DFT results

Calculations on a Zn atom (bonded to 4 O; 2.98 Å from the defect) at an O vacancy (charge 0; the missing O was bonded to 1 In and 1 Ga; nearest metals Ga at 1.6 Å, In at 1.7 Å, Ga at 2.8 Å, Zn at 3.0 Å and Ga at 3.7 Å) in amorphous In-Ga-Zn oxide (In:Ga:Zn = 1:4:1) with HSE06 on r2SCAN geometries (remark: such values missed their lab check; a learned potential made the glass) yield a ⁶⁷Zn quadrupole coupling C_Q (eQV_zz/h) of 14.6 MHz.

With HSE06 on r2SCAN geometries, we obtain for a Zn atom (bonded to 4 O; 3.42 Å from the defect) at interstitial H (charge -1; as H on metal; nearest metals Ga at 1.6 Å, Zn at 2.0 Å, Ga at 2.6 Å, Ga at 2.9 Å and Ga at 3.0 Å) in amorphous indium gallium zinc oxide with an atomic ratio of In:Ga:Zn = 1:3:2 (remark: such values missed their lab check; a learned potential made the glass; usually not the lowest form at this charge) a ⁶⁷Zn quadrupole coupling C_Q (eQV_zz/h) of 23.5 MHz.

With r2SCAN with semicore states, we obtain for a Zn atom (bonded to 4 O at 1.93 to 2.05 Å) (the 2nd highest in coupling of 3 such) in amorphous In-Zn-O with In:Zn = 1:5 (defect-free, quenched sample 2) (remark: such values missed their lab check; a learned potential made the glass) a ⁶⁷Zn quadrupole coupling C_Q (eQV_zz/h) of 19.5 MHz.

Calculations on a Zn atom (bonded to 4 O; 3.93 Å from the defect) at an O vacancy (charge +2; the missing O was bonded to 1 In, 1 Ga and 2 Zn; nearest metals Zn at 2.1 Å, Zn at 2.2 Å, In at 2.4 Å, Ga at 2.5 Å and In at 3.0 Å) in amorphous indium gallium zinc oxide with an atomic ratio of In:Ga:Zn = 2:1:3 with r2SCAN (remark: such values missed their lab check; a learned potential made the glass; the sign means little, as η is near 1) yield a ⁶⁷Zn quadrupole coupling C_Q (eQV_zz/h) of -8.7 MHz and a η (EFG) of 0.98.

Calculations on a Zn atom (bonded to 5 O; 3.86 Å from the defect) at interstitial H (charge +1; as a hydroxyl; nearest metals Zn at 2.3 Å, Zn at 2.5 Å, Zn at 2.5 Å, In at 2.6 Å and In at 2.7 Å) in amorphous indium gallium zinc oxide with an atomic ratio of In:Ga:Zn = 3:1:2 with LAK on r2SCAN geometries (remark: such values missed their lab check; a learned potential made the glass) yield a ⁶⁷Zn quadrupole coupling C_Q (eQV_zz/h) of -28.4 MHz.

Calculations on a Zn atom (bonded to 4 O; 2.66 Å from the defect) at interstitial H (charge -1; as H on metal; nearest metals Zn at 1.6 Å, In at 1.9 Å, Zn at 2.4 Å, Zn at 2.7 Å and In at 2.8 Å) in amorphous In-Zn-O with In:Zn = 1:1 with LAK on r2SCAN geometries (remark: such values missed their lab check; a learned potential made the glass; usually not the lowest form at this charge; the sign means little, as η is near 1) yield a ⁶⁷Zn quadrupole coupling C_Q (eQV_zz/h) of -15.9 MHz.

Calculations on a Zn atom (bonded to 4 O; 3.06 Å from the defect) at interstitial H (charge -1; as H on metal; nearest metals In at 1.8 Å, In at 2.8 Å, Zn at 3.1 Å, Ga at 3.1 Å and Zn at 3.3 Å) in amorphous InGaZnO4 (cooled at 270 K/ps) with HSE06 on r2SCAN geometries (remark: such values missed their lab check; a learned potential made the glass; usually not the lowest form at this charge) yield a ⁶⁷Zn quadrupole coupling C_Q (eQV_zz/h) of 41.0 MHz.

Calculations on a Zn atom (neighbours O at 1.96, 2.02 and 2.15 Å; H at 1.62 Å; nearest metal Zn at 2.81 Å; 1.62 Å from the defect) at interstitial H (charge -1; as H on metal; nearest metals Zn at 1.6 Å, Zn at 1.7 Å, Zn at 2.2 Å, Zn at 2.8 Å and Zn at 3.2 Å) in amorphous Ga-Zn-O with Ga:Zn = 1:5 with LAK on r2SCAN geometries (remark: such values missed their lab check; a learned potential made the glass; usually not the lowest form at this charge; includes a lasting rearrangement of the glass) yield a ⁶⁷Zn quadrupole coupling C_Q (eQV_zz/h) of -20.7 MHz and a η (EFG) of 0.66.

With LAK on r2SCAN geometries, we obtain for a Zn atom (bonded to 4 O; 3.28 Å from the defect) at an O vacancy (charge 0; the missing O was bonded to 1 Ga and 3 Zn; nearest metals Ga at 1.6 Å, Zn at 1.6 Å, Zn at 1.9 Å, Zn at 2.5 Å and Zn at 3.3 Å) in amorphous indium gallium zinc oxide with an atomic ratio of In:Ga:Zn = 1:3:6 (remark: such values missed their lab check; a learned potential made the glass) a ⁶⁷Zn quadrupole coupling C_Q (eQV_zz/h) of -14.1 MHz.

Calculations on a Zn atom (bonded to 4 O; 3.15 Å from the defect) at an O vacancy (charge +2; the missing O was bonded to 3 In and 1 Zn; nearest metals Zn at 2.3 Å, In at 2.3 Å, In at 2.4 Å, In at 2.7 Å and Zn at 3.1 Å) in amorphous indium gallium zinc oxide with an atomic ratio of In:Ga:Zn = 10:1:1 with HSE06 on r2SCAN geometries (remark: such values missed their lab check; a learned potential made the glass; the sign means little, as η is near 1) yield a ⁶⁷Zn quadrupole coupling C_Q (eQV_zz/h) of 18.1 MHz.

Calculations on a Zn atom (bonded to 4 O; 3.66 Å from the defect) at an O vacancy holding one H (charge -1; as H on metal; the missing O was bonded to 1 In and 2 Ga; nearest metals Ga at 1.9 Å, In at 2.0 Å, Ga at 2.7 Å, Zn at 3.1 Å and Zn at 3.3 Å) in amorphous indium gallium zinc oxide with an atomic ratio of In:Ga:Zn = 2:1:1 with LAK on r2SCAN geometries (remark: such values missed their lab check; a learned potential made the glass; it may ionize in a larger cell; metals trap two of the electrons, and in HSE06 such forms are almost never as stable as charge +1) yield a ⁶⁷Zn quadrupole coupling C_Q (eQV_zz/h) of -23.4 MHz.

Calculations on a Zn atom (bonded to 4 O; 2.15 Å from the defect) at an O vacancy (charge +2; the missing O was bonded to 2 Ga and 2 Zn; nearest metals Zn at 1.6 Å, Zn at 2.1 Å, Ga at 2.4 Å, Ga at 2.9 Å and Zn at 3.1 Å) in amorphous Ga-Zn-O with Ga:Zn = 1:2 with LAK on r2SCAN geometries (remark: such values missed their lab check; a learned potential made the glass; includes a lasting rearrangement of the glass) yield a ⁶⁷Zn quadrupole coupling C_Q (eQV_zz/h) of 39.4 MHz.

With HSE06 on r2SCAN geometries, we obtain for a Zn atom (bonded to 3 O and 1 H; to 5 O without the defect; 1.67 Å from the defect) at an O vacancy holding one H (charge +1; as H on metal; the missing O was bonded to 1 Ga and 2 Zn; nearest metals Zn at 1.7 Å, Zn at 1.8 Å, Ga at 2.6 Å, Zn at 3.1 Å and Ga at 3.2 Å) in amorphous indium gallium zinc oxide with an atomic ratio of In:Ga:Zn = 1:1:2 (remark: such values missed their lab check; a learned potential made the glass) a ⁶⁷Zn quadrupole coupling C_Q (eQV_zz/h) of 16.0 MHz.

Calculations on a Zn atom (bonded to 5 O; to 4 O without the defect; 3.55 Å from the defect) at interstitial H (charge +1; as a hydroxyl; nearest metals Ga at 2.4 Å, In at 2.6 Å, In at 2.9 Å, Zn at 3.0 Å and Ga at 3.1 Å) in amorphous indium gallium zinc oxide with an atomic ratio of In:Ga:Zn = 2:3:1 with LAK on r2SCAN geometries (remark: such values missed their lab check; a learned potential made the glass; includes a lasting rearrangement of the glass) yield a ⁶⁷Zn quadrupole coupling C_Q (eQV_zz/h) of 17.9 MHz.

With r2SCAN with semicore states, we obtain for a Zn atom (bonded to 4 O at 1.92 to 1.99 Å) in amorphous In-Zn-O with In:Zn = 1:3 (defect-free, quenched sample 1) (remark: such values missed their lab check; a learned potential made the glass) a ⁶⁷Zn quadrupole coupling C_Q (eQV_zz/h) of 20.6 MHz.

With r2SCAN, we obtain for a Zn atom (bonded to 4 O; 3.20 Å from the defect) at an O vacancy (charge +2; the missing O was bonded to 2 In, 1 Ga and 1 Zn; nearest metals In at 1.9 Å, Zn at 2.0 Å, Ga at 2.4 Å, In at 2.6 Å and Zn at 3.2 Å) in amorphous In-Ga-Zn oxide (In:Ga:Zn = 1:1:4) (remark: such values missed their lab check; a learned potential made the glass) a ⁶⁷Zn quadrupole coupling C_Q (eQV_zz/h) of 31.1 MHz and a η (EFG) of 0.44.

With r2SCAN, we obtain for a Zn atom (bonded to 4 O; 2.24 Å from the defect) at an O vacancy (charge +2; the missing O was bonded to 1 Ga and 3 Zn; nearest metals Ga at 2.1 Å, Zn at 2.2 Å, Zn at 2.2 Å, Zn at 2.2 Å and Ga at 3.0 Å) in amorphous Ga-Zn-O with Ga:Zn = 1:1 (remark: such values missed their lab check; a learned potential made the glass; includes a lasting rearrangement of the glass) a ⁶⁷Zn quadrupole coupling C_Q (eQV_zz/h) of -18.0 MHz and a η (EFG) of 0.56.

With r2SCAN, we obtain for a Zn atom (bonded to 5 O; to 4 O without the defect; 2.51 Å from the defect) at interstitial H (charge +1; as a hydroxyl; nearest metals Zn at 2.5 Å, Zn at 2.5 Å, Zn at 2.5 Å, In at 2.6 Å and In at 2.7 Å) in amorphous In-Ga-Zn oxide (In:Ga:Zn = 2:1:2) (remark: such values missed their lab check; a learned potential made the glass; the structure isn't a minimum in HSE06) a ⁶⁷Zn quadrupole coupling C_Q (eQV_zz/h) of 9.4 MHz and a η (EFG) of 0.32.

Calculations on a Zn atom (bonded to 4 O; 3.11 Å from the defect) at an O vacancy holding one H (charge -1; as H on metal; the missing O was bonded to 3 In and 1 Ga; nearest metals Ga at 2.3 Å, In at 2.3 Å, In at 2.4 Å, In at 2.5 Å and Zn at 3.1 Å) in amorphous indium gallium zinc oxide with an atomic ratio of In:Ga:Zn = 1:2:1 with r2SCAN (remark: such values missed their lab check; a learned potential made the glass; it may ionize in a larger cell; metals trap two of the electrons, and in HSE06 such forms are almost never as stable as charge +1; includes a lasting rearrangement of the glass) yield a ⁶⁷Zn quadrupole coupling C_Q (eQV_zz/h) of 20.0 MHz and a η (EFG) of 0.55.

Calculations on a Zn atom (bonded to 4 O; 3.13 Å from the defect) at interstitial H (charge -1; as H on metal; nearest metals Zn at 1.7 Å, Zn at 1.8 Å, In at 2.1 Å, Zn at 3.1 Å and Zn at 3.7 Å) in amorphous In-Zn oxide (In:Zn = 1:2) with HSE06 on r2SCAN geometries (remark: such values missed their lab check; a learned potential made the glass; usually not the lowest form at this charge) yield a ⁶⁷Zn quadrupole coupling C_Q (eQV_zz/h) of 29.8 MHz.

With r2SCAN with semicore states, we obtain for a Zn atom (bonded to 4 O at 1.94 to 2.20 Å) in amorphous indium gallium zinc oxide with an atomic ratio of In:Ga:Zn = 3:2:1 (defect-free, quenched sample 2) (remark: such values missed their lab check; a learned potential made the glass) a ⁶⁷Zn quadrupole coupling C_Q (eQV_zz/h) of 25.5 MHz.

With r2SCAN with semicore states, we obtain for a Zn atom (bonded to 4 O at 1.90 to 2.18 Å) in amorphous indium gallium zinc oxide with an atomic ratio of In:Ga:Zn = 2:2:1 (defect-free, quenched sample 5) (remark: such values missed their lab check; a learned potential made the glass) a ⁶⁷Zn quadrupole coupling C_Q (eQV_zz/h) of -21.2 MHz.

With r2SCAN, we obtain for a Zn atom (bonded to 4 O; 2.90 Å from the defect) at an O vacancy (charge 0; the missing O was bonded to 1 In, 1 Ga and 2 Zn; nearest metals Ga at 1.5 Å, In at 2.0 Å, Zn at 2.1 Å, Zn at 2.8 Å and Zn at 2.9 Å) in amorphous indium gallium zinc oxide with an atomic ratio of In:Ga:Zn = 5:1:6 (remark: such values missed their lab check; a learned potential made the glass) a ⁶⁷Zn quadrupole coupling C_Q (eQV_zz/h) of 37.8 MHz and a η (EFG) of 0.74.